Simulation summary

alpha-quartz SiO2 in P3221, C on O's site next to a vacancy of O, net spin 0 μB at charge +2 and 1 μB at charge +1 by HISS (remark: an unsure charge correction; such values missed their lab check) => lattice relaxation energy in charge state +2, starting from the relaxed structure of charge state +1 1.22 eV, Huang–Rhys factor in charge state +2, starting from the geometry of charge state +1 27, energy of the effective phonon mode at charge +2, 1D configuration coordinate for the +2/+1 transition 36 meV, lattice relaxation energy in charge state +1, starting from the relaxed structure of charge state +2 1.39 eV, Huang–Rhys factor in charge state +1, starting from the geometry of charge state +2 28, energy of the effective phonon mode at charge +1, 1D configuration coordinate for the +2/+1 transition 41 meV
diffusion of the interstitial C along the coincidence interface of RuAl(110) with Ta-terminated WC-type TaN(0001), matched at 6:10 surface cells, rotated by 24.7°, TaN strained by 1.6% and -0.5% by RPBE (remark: the same calculation in r2SCAN missed its lab check; an idealized interface) => migration energy along [001] 1.73 eV, migration energy along [1-10] 1.73 eV, excess migration barrier over bulk for the easiest direction 0.18 eV, migration barrier in the easiest direction minus the bulk's, plus the segregation energy -1.05 eV
amorphous ternary oxide containing indium and zinc in a mole ratio of 2 to 1, In atom (with a share of the trapped electrons; neighbours O at 2.07, 2.16, 2.26, 2.37 and 2.39 Å; nearest metal In at 2.94 Å; 6.71 Å from the defect) at an O vacancy holding one H (charge -1; as H on metal; the missing O was bonded to 3 In and 1 Zn; nearest metals In at 1.8 Å, In at 2.3 Å, Zn at 2.7 Å, In at 3.7 Å and In at 3.8 Å) by DFT (r2SCAN) (remark: not checked against measurements; a learned potential made the glass; it may ionize in a larger cell; metals trap two of the electrons, and in HSE06 such forms are almost never as stable as charge +1; without the cell's charged background, about 0.2 eV higher per unit of positive charge; with the core hole its sign may differ) => initial-state chemical shift of the In 1s binding energy from its mean in the defect-free film 0.23 eV, initial-state indium 1s core-electron binding energy minus that of the same atom without the defect -0.08 eV
near-interface Ga dangling bond (three N neighbours) with an extra S, SiO2 on polar-face GaN, 0.7 Å into the GaN from interface 1, the Ga face, (0001), of GaN against SiO2 by hybrid DFT (HSE06) (remark: one site in one model; the passivant doesn't stay bonded at the defect; the defect moves or rebonds away from this site; its rebonding leaves an atom further out short of a bond; its depth differs with its charge) => net spin polarization N↑ − N↓ in charge state +5 0.00 μB, distance from the S atom to its nearest bonded neighbor, O, in the +5 charge state 1.520 angstrom, intrinsic atomic orbital (IAO) partial charge of S in charge state +5 1.72 e
GaP (F-43m) with Zn on 3.12% of the Ga sites (7.7×10²⁰ cm⁻³), periodic array of neutral dopants, at the undoped r2SCAN lattice, no spin-orbit coupling by LAK on r2SCAN geometries (remark: not checked against measurements) => energy separation of the L valley from the lowest conduction band minimum in the undoped crystal 0.230 eV, Δ(E_L − E_c) of the L conduction valley on doping -0.007 eV, E_c(Γ) − E_CBM in the undoped host 0.665 eV, doping-induced shift of the Γ valley relative to the conduction band edge 0.009 eV
aminated monoclinic HfO2(001), with 3.8 bridging NH2 and 3.8 bridging OH per nm², surface Hf atom (bonded to 5 O and N, and to C of the adsorbate; 1.3 Å below the adsorbate-free surface's top heavy atom) beside intact adsorbed CO, coverage 0.95 per nm² by PBEsol ΔSCF on r2SCAN+rVV10 geometries (remark: its lab check passed, but had no case like this; the surface is metastable, as it has a lower form; its calibration, in a metal, may not carry over; less sure for a transition metal in a compound) => Hf 4f7/2 BE (vs. E_vac of the adsorbate-free surface, one-point calibration to experiment) 20.25 eV
anatase O2Ti, vacancy on the titanium sublattice (V_{Ti}), net spin 2 μB at charge 0 and 1 μB at charge -1, in a metastable form at charge 0 by DFT (r2SCAN) (remark: one charge is never the lowest (negative U)) => ΔQ (0/-1) 8.42 amu^½ Å, largest atomic displacement between the 0 and -1 charge states 1.47 angstrom
clean (111) surface of aluminum, surface Al atom (bonded to 8 Al, and to O of the adsorbate; 0.3 Å above the adsorbate-free surface's top heavy atom; one of 2 alike) beside the adsorbed product of the step Cu(acac)2 → Cu(acac)* + acac*, coverage 0.91 per nm² by r2SCAN ΔSCF on r2SCAN+rVV10 geometries (remark: its lab check passed, but had no case like this; the product may have lower forms) => Al 2p3/2 core-level binding energy relative to E_F (calibrated against one experimental peak) 73.15 eV, ΔBE(Al 2p3/2) vs. the substrate peak 0.50 eV, Al 2p3/2 initial-state shift vs. the substrate line 0.37 eV, Al 2p3/2 final-state shift vs. the substrate line 0.13 eV
gaseous PH(NEtMe)2, name: bis(ethylmethylamino)phosphine by ωB97M-V without VV10//ωB97X-D3(BJ) (remark: not checked against measurements) => mean static electronic polarisability 17.8 Å3
zinc blende GaN with Sr on 8.33% of the cation sites and Si on 8.33% of the cation sites, stress-free, one quasi-random Ga40Sr4Si4N48 cell by r2SCAN+rVV10 (remark: not checked against measurements) => a lattice parameter 4.543 angstrom
bare RuAl(110), surface Al atom (bonded to 6 Ru and 4 Al, and to 2 C and Co of the adsorbate; 0.2 Å below the adsorbate-free surface's top heavy atom) beside intact adsorbed dicobalt hexacarbonyl tert-butylacetylene, coverage 1.00 per nm² by r2SCAN ΔSCF on r2SCAN+rVV10 geometries (remark: its lab check passed, but had no case like this; partly dissociated, with a bond stretched by over 18%; its calibration, in a metal, may not carry over; at best metastable, as a reacted form is lower) => Al 2p3/2 core-level binding energy relative to E_F (calibrated against one experimental peak) 72.25 eV
monoclinic (P21/c) ZrO2 with Sr on 3.12% of the cation sites, compensating vacancies on 1.56% of the O sites and uncompensated vacancies on 3.12% of the O sites, stress-free, one quasi-random Zr31SrO61 cell by DFT-LDA (remark: not checked against measurements) => smallest pseudocubic lattice constant 5.081 angstrom, intermediate pseudo-cubic cell parameter 5.194 angstrom, longest pseudocubic lattice parameter 5.223 angstrom
diamond-cubic Ge in Fd-3m, Ru on Ge's site, at the measured lattice, charge -1, spin 1/2, about C3v symmetry, nucleus: Ru with 4 Ge at 2.34 to 2.37 Å, part of the defect and with the most spin by DD-PBE0 on HSE06 geometries (remark: not checked against measurements; sensitive to the k-mesh; rough, as it's sensitive to the k-mesh) => ¹⁰¹Ru quadrupole coupling constant C_Q -91.0 MHz
Al(CH3)3/Rh(100) adsorption system by RPBE//rev-vdW-DF2 (remark: the same calculation in rev-vdW-DF2 missed its lab check) => adsorption energy, with more negative values meaning stronger binding -0.78 eV, formation energy relative to Al(s), CH4(g) and H2(g) 1.33 eV
F-terminated α-Al2O3(0001) (15.3 F/nm²), ligand transfer F* + Si(CH3)3(OCH3) → OCH3* + SiF(CH3)3, which hands OCH3 to a top Al atom (originally bonded to 3 O and 3 F), 1.37 nm² cell by r2SCAN+rVV10 (remark: this method missed its lab check on barriers; a surface atom is also pulled from its site) => reaction barrier with respect to the adsorbed reactant 2.55 eV, transition-state energy relative to the separated reactants 2.13 eV, activation energy of the reverse reaction, measured from the adsorbed products 0.72 eV
step Co(MeNC(Me)NMe)* + O* → Co* + CH3NC(CH3)(O)NCH3* on the (0001) facet of Co, Me-amd: N,N'-dimethylacetamidinate by rev-vdW-DF2 (remark: this method missed its lab check) => energy barrier measured from the isolated adsorbed reactants 1.71 eV
a-InGaZnO (In:Ga:Zn = 2:3:1), O atom (bonded to 1 In and 2 Ga; 2.70 Å from the defect) at an O vacancy with one H 2.0 Å away (charge -1; as H on metal; the missing O was bonded to 1 In and 2 Ga; the metals nearest to the vacant site are In at 1.5 Å, Ga at 2.0 Å, Ga at 2.6 Å, Zn at 3.3 Å and Ga at 3.4 Å) by HSE06 on r2SCAN geometries (remark: such values missed their lab check; a learned potential made the glass; it may ionize in a larger cell; metals trap two of the electrons, and in HSE06 such forms are almost never as stable as charge +1; the sign means little, as η is near 1) => ¹⁷O quadrupolar coupling constant C_Q 3.27 MHz
gaseous Te(NEt2)(OH), name: (diethylamido)(hydroxo)tellurium by ωB97X-D3(BJ) => Hirshfeld charge on Te 0.26 e, Hirshfeld charge on the NEt2 ligand -0.08 e, Hirshfeld charge on the OH ligand -0.18 e
Fe(110) with an adatom, reaction Fe(hfac)2* → Fe(hfac)2(g) at the added Fe atom (originally bonded to 4 Fe), 1.44 nm² cell by RPBE//r2SCAN+rVV10 (remark: not checked against measurements; crowded by its periodic images) => desorption energy (E_des) of the etch product 0.58 eV
amorphous ternary oxide containing indium and zinc in a mole ratio of 1 to 3, O atom (bonded to 4 Zn; 2.75 Å from the defect) at an O vacancy holding one H (charge -1; as H on metal; the missing O was bonded to 1 In and 3 Zn; nearest metals Zn at 1.3 Å, In at 2.0 Å, Zn at 2.1 Å, Zn at 2.3 Å and Zn at 3.1 Å) by DFT (r2SCAN) (remark: such values missed their lab check; a learned potential made the glass; it may ionize in a larger cell; metals trap two of the electrons, and in HSE06 such forms are almost never as stable as charge +1) => ¹⁷O quadrupolar coupling constant C_Q 1.42 MHz, EFG tensor asymmetry 0.87
transfer of one hydrogen atom from a ligand of adsorbed Ir(acac)3 onto the Ir(100) surface to leave adsorbed Ir(CH3C(O)CHC(CH2)O)(acac)2, acac: acetylacetonate by harmonic transition-state theory on r2SCAN+rVV10//rev-vdW-DF2 (remark: the same calculation in rev-vdW-DF2 missed its lab check on barriers) => log10 of the rate constant of the forward reaction in s⁻¹ at 200 °C 7.6, log10 of the rate constant of the forward reaction in s⁻¹ at 300 °C 8.5, log10 of the rate constant of the forward reaction in s⁻¹ at 400 °C 9.2, 300 °C reverse rate constant per site at unit coverages, log10(k/s⁻¹) -9.4, log10 of the reactive uptake coefficient per gas-surface collision at T = 300 °C 0.0
amorphous Ga-Zn oxide (Ga:Zn = 1:2), O atom (bonded to 1 Ga and 3 Zn at 1.86 to 2.16 Å) (the lower in coupling of 2 such), defect-free, quenched sample 4 by r2SCAN with semicore states (remark: such values missed their lab check; a learned potential made the glass) => ¹⁷O quadrupolar coupling constant C_Q -3.49 MHz
CH3Br adsorbed on Al-terminated D023-ZrAl3(110) by r2SCAN+rVV10//rev-vdW-DF2 (remark: the same calculation in rev-vdW-DF2 missed its lab check on binding energies) => Gibbs adsorption energy within the harmonic approximation at 200 °C and 10 Pa 0.62 eV, Gibbs adsorption energy within the harmonic approximation at 300 °C and 10 Pa 0.83 eV, Gibbs adsorption energy within the harmonic approximation at 400 °C and 10 Pa 1.03 eV
β-Ga2O3 in #12, carbon at the oxygen position (C_{O}), threefold (two tetrahedral Ga neighbors) O site, charge -1, 1 unpaired electron, no free-carrier scattering, 1e20 defects/cm³, averaged over directions by PBEsol (partly with r2SCAN force constants) + T-matrix and Boltzmann transport (remark: the same calculation in r2SCAN missed its lab check on dopants that give free carriers; leaves out scattering by the defect's spin or reorientation) => κ_L (300 K, defect mass perturbation only) 16.9 W m-1 K-1
θ-TaN(0001), with a full layer of NH in the places of the next N, band of the bend of NH bonded to three Ta (the highest in wavenumber of 3 such; 3 modes per cell), 0.9 nm² cell by r2SCAN+rVV10 (remark: not checked against measurements; an idealized termination) => infrared band strength per cell for out-of-plane polarisation 0.0 km/mol
SnSSe/ZrS2 heterobilayer (top/bottom) in AbC/BaC stacking, upper layer Se-Sn-S bottom to top, sites lettered from the bottom, anions in capitals, strained to a common lattice by HSE06-D3(BJ) on r2SCAN+rVV10 geometries (remark: not checked against measurements; sensitive to the layer spacing, which this method didn't relax) => total energy relative to the AbC AcB stacking 20.34 meV per unit cell
gaseous NbCl3(NHtBu), name: (tert-butylamido)trichloroniobium by ωB97M-V//ωB97X-D3(BJ) (remark: not checked against measurements) => adiabatic electron affinity E_ea 1.83 eV
gallium nitride (GaN), arsenic at the nitrogen position neighboring cadmium at the gallium position (As_{N}–Cd_{Ga}), charge +1, atom: Cd with 4 N at 2.13 to 2.65 Å and 1 As at 2.46 Å, part of the defect by DFT (r2SCAN) => Cd Bader charge q (ground state) 0.91 e
gaseous V(NtBu)Cl3, name: (tert-butylimido)trichlorovanadium by B2GP-PLYP-D3(BJ)//ωB97X-D3(BJ) (remark: not checked against measurements) => E(neutral) − E(anion) with both at the neutral equilibrium geometry 1.34 eV
O segregated to the Σ17 (530)[001] symmetrical tilt grain boundary in body-centered cubic W, interstitial, 3.42 solute atoms per nm² by DFT (r2SCAN) (remark: the solute changed the boundary's structure) => nearest-neighbour O–W spacing (minimum) 2.08 angstrom, O solute Bader net charge -1.29 e, grain boundary expansion relative to the clean boundary, measured along the boundary normal 0.23 angstrom
the sublimation 1/2 Hg2(S2CNEt2)4(s) → HgC10H20N2S4(g), molecular crystal, space group P21/c, 2 formula units per primitive cell by r2SCAN+rVV10//rev-vdW-DF2 (remark: the same calculation in rev-vdW-DF2 missed its lab check on differences between like compounds) => sublimation energy excluding zero-point and thermal contributions 169.6 kJ mol⁻¹, approximate solid-to-gas enthalpy change at 298 K (static energy change − 2RT) 164.6 kJ mol⁻¹
Mo in #229, Mn-N pair (Mn on Mo's site and interstitial N), 108-site supercell, 3.52 Å apart, sharing 2 host neighbours, N beside 6 Mo by PBEsol on rescaled r2SCAN geometries (remark: not checked against measurements; the functionals find different magnetic states; the interaction reaches far, so further shells and periodic images may matter) => E_b (positive if bound) 0.097 eV